First-principles data

Zr2Pd2InSb [I-42d] (at 600 K) was studied in DFT-r2SCAN, where its third-order force as a percentage of the second-order force for classical thermal displacements equals 20, its percent of heat-carrying phonon scattering due to four-phonon processes equals 9 and its percentage contribution of tunneling to thermal conductivity equals 6.
TlSbO2 [C2/c] was studied in r2SCAN+rVV10, where its vibrational Helmholtz energy A_vib at 50 K equals 45 meV atom⁻¹, its vibrational Helmholtz energy A_vib at 100 K equals 39 meV atom⁻¹, its vibrational Helmholtz energy A_vib at 200 K equals 19 meV atom⁻¹, its vibrational Helmholtz energy A_vib at 298 K equals -10 meV atom⁻¹, its vibrational Helmholtz energy A_vib at 600 K equals -140 meV atom⁻¹ and its vibrational Helmholtz energy A_vib at 1000 K equals -369 meV atom⁻¹.
alpha-KErW2O8 was studied in DFT-r2SCAN, where its maximum phonon frequency equals 950 cm-1, its highest long-wavelength LO phonon frequency ω_LO equals 946 cm-1, its centroid of the phonon DOS equals 368 cm-1, its equivalent Debye temperature for the first phonon frequency moment equals 707 K, its width of the widest forbidden frequency range between phonon bands equals 68 cm-1 and its zero-point energy correction equals 68.5 meV atom⁻¹.
Within r2SCAN+SOC, mobile electrons in BeCdGe2As4 [I-4] (remark: The undoped crystal's own electrons and holes change the coefficient by 10 μV/K or more up to 10¹⁹ per cm³ at 900 K, and the second set's often at heavier doping and lower temperature too. Those values hang on the gap, and on giving electrons and holes the same relaxation time. r2SCAN usually makes a gap too narrow. HSE06 gives these bands a gap of 0.91 eV) is found to have a peak relaxation-time-normalized power factor at room temperature of 8.4 ×10¹⁰ W/(m K² s), a peak relaxation-time-normalized power factor at 600 K of 29 ×10¹⁰ W/(m K² s) and a peak relaxation-time-normalized power factor at 900 K of 52 ×10¹⁰ W/(m K² s).
Within HSE06+SOC, electrons in Ag2CdSiSe3S [Cm] is found to have a S (900 K, doping 1e+18 cm⁻³) of -412 μV K⁻¹, a S (900 K, doping 1e+19 cm⁻³) of -222 μV K⁻¹ and a S (900 K, doping 1e+20 cm⁻³) of -80 μV K⁻¹.
scheelite-type SrWO4 (temp. 300 K) was studied in DFT-r2SCAN, where its phonon frequency below which 50% of the heat is carried equals 48 cm-1 and its phonon frequency below which 90% of the heat is carried equals 214 cm-1.
Within DFT-PBEsol, D019 Fe3Ge [P63/mmc] is found to have a spin-resolved e-ph coupling parameter λ (minority spin) of 0.47 and a minority-spin transport electron-phonon coupling constant of 0.46.
Within DFT-HSE06, K2OsO2Cl4 [I4/mmm] is found to have an ion-clamped dielectric constant of 2.83, an optical index n of 1.68, a Δn of 0.088, a below-bandgap Fresnel reflectance of 0.065 and an optical polarizability of 19.3 Å³ per formula unit. When it is measured, the refractive index is 1.665 (tetragonal, single crystal, at 589.3 nm, along c).